Computed values

hydroxylated α-cristobalite SiO2(101) (single silanols, 4.9 OH/nm²), band of the antisymmetric deformation of CH3 bonded to C (2 modes per cell) at the reacting site after the step O-H* + Hf(MeCp)2Me(OMe) → O-Hf(MeCp)Me(OMe)* + MeCpH, 1.6 nm² supercell; GGA-PBEsol (remark: such values missed their lab check in r2SCAN+rVV10; the product may have lower forms); intensity-weighted mean harmonic frequency 1424 cm-1
Ni adatom on Mg(0001); transition-state theory on r²SCAN+rVV10 (remark: this method missed its lab check on barriers; the adatom is metastable, as it's lower once it enters or rearranges the surface); hopping rate per path in the easiest direction at 25 °C 1.2e+11 s⁻¹